First-principles data

formula & space group & system & functional & remark & result \\
\hline
a-SiCN:H with 21 at.% H (modeled as Si46N32C26H28) & - & one Kr atom, most stable site in a single supercell, center 1.69 Å from the nearest unperturbed host atom, shortest guest–host distance d(Kr–H) = 2.55 Å & rev-vdW-DF2 on r2SCAN+rVV10 geometries & not checked against measurements; the glass is a bond-switching model; bonds of the glass change; counted from a lower form of the glass & energy of solution from the gas phase (negative if energetically favourable) -0.22 eV \\
tetragonal Ti2CN & I4_1/amd, No. 141 & bound H–vacancy pair, with the vacancy on the Ti site,, hydrogen absorbed from gaseous H2 at a site bordered by 1 C, counting the cost of creating the vacancy by moving one Ti to its elemental phase & r2SCAN & not checked against measurements & solution energy E_sol excluding zero-point energy 5.31 eV; E_sol (with ZPE) 5.42 eV \\
hexagonal niobium nitride & P-6m2, No. 187 & point defect Mo_Nb, element-rich limits at μi = μi(pure element) or where a vacancy formation energy reaches zero, other compounds neglected & optB86b-vdW on r2SCAN geometries & not checked against measurements & defect formation energy of dissolved Mo, Nb-rich chemical potentials, bulk Mo reference 1.25 eV; defect formation energy of dissolved Mo, N-rich chemical potentials, bulk Mo reference -1.42 eV \\
orthorhombic titanium monosilicide & Pnma, No. 62 & bound O–vacancy pair, with the vacancy on the Si site,, O coordinated by 5 Ti, vacancy formation energy included, O from H2O releasing H2, removed Si referenced to elemental Si & r2SCAN & not checked against measurements & solution energy E_sol excluding zero-point energy 0.79 eV; E_sol (with ZPE) 0.56 eV \\